Computed values

DFT-HSE06 gives the (110) surface of Ag8In3 (C2/m) (11.2 Å film) a work function of 3.98 eV. DFT-PBEsol predicts that the (010) Fe<sub>5</sub>Ni surface (C2/m) (14.6 Å slab) (remark: not the ground state; doubtful) has a work function of 4.00 eV. DFT-HSE06 gives the (100) BaNiSnGe<sub>2</sub> surface (I4mm) (9.1 Å slab) a work function of 3.50 eV. DFT-PBEsol predicts that the (100) Ag<sub>4</sub>Zn<sub>5</sub> surface (I4/mmm) (8.2 Å slab) has a work function of 4.22 eV. DFT-HSE06 gives the (11-20) Ti<sub>3</sub>AsSe<sub>3</sub> surface (P6<sub>3</sub>/m) (9.8 Å slab) a work function of 4.38 eV. optB88-vdW predicts that the (100) surface of Zn2VO4 (C2/m) (15.2 Å film) has a work function of 4.65 eV. DFT-HSE06 predicts that the (10-10) SrPd<sub>2</sub>In surface (P6<sub>3</sub>/mmc) (7.9 Å slab) has a work function of 3.19 eV. r2SCAN+rVV10 predicts that the (010) surface of NiGeP3 (Cc) (5.3 Å film) has a work function of 4.66 eV. BLYP gives the (11-20) Ba<sub>2</sub>Ga<sub>3</sub>Si surface (P-6m2) (4.3 Å slab) a work function of 2.04 eV. AM05 gives the (001) La<sub>3</sub>Co surface (Pnma) (13.0 Å slab) a work function of 1.59 eV. DFT (LDA) gives a film, in (10-10) orientation, of MgZrAl (slab thickness of about 14 Å, indexed in the ordered cell, Al atoms nearest the surface replaced with In) a work function of 4.22 eV. optB88-vdW predicts that the (110) Ta<sub>8</sub>Ni surface (I4/mmm) (13.5 Å slab) has a work function of 4.52 eV. DFT (LDA) gives a free-standing 2D crystal of MnTe<sub>2</sub> (manganese ditelluride) (P-3m1) (2-layer stack) a work function of 4.91 eV. DFT-PBEsol predicts that the (001) Zr<sub>4</sub>NbC<sub>4</sub> surface (I4/m) (4.7 Å slab) has a work function of 3.42 eV. DFT-HSE06 gives the (110) V<sub>2</sub>MoMn surface (F-43m) (10.4 Å slab) a work function of 4.75 eV. mBEEF gives the (11-20) KIrS<sub>2</sub> surface (R-3m) (5.6 Å slab) a work function of 3.68 eV. DFT-HSE06 gives the (10-11) surface of Au3AgSn3 (R-3) (12.9 Å film) a work function of 4.33 eV. DFT-r2SCAN predicts that the (001) RhCo<sub>3</sub>Ni<sub>2</sub>Al<sub>6</sub> surface (C2/m) (12.2 Å slab) (remark: doubtful) has a work function of 4.84 eV. optB88-vdW gives the (0001) Sc<sub>4</sub>Ir<sub>2</sub>Rh surface (R-3m) (21.9 Å slab) a work function of 2.34 eV. DFT-HSE06 gives the (110) Zr<sub>5</sub>Rh<sub>4</sub>Cu surface (P4/mmm) (9.3 Å slab) a work function of 3.83 eV. r2SCAN+D3(BJ)-ATM predicts that the (110) Li<sub>2</sub>CaGe surface (Fm-3m) (13.9 Å slab) (remark: doubtful) has a work function of 2.80 eV. DFT-PBEsol gives the (001) ZrGe<sub>3</sub> surface (Cmcm) (7.6 Å slab) a work function of 4.33 eV. r2SCAN+D3(BJ) gives the (110) Y<sub>6</sub>AsN<sub>2</sub>S<sub>2</sub> surface (C2/m) (15.9 Å slab) a work function of 2.79 eV. DFT-r2SCAN gives the (100) AgCu<sub>6</sub> surface (Immm) (3.9 Å slab) a work function of 4.34 eV.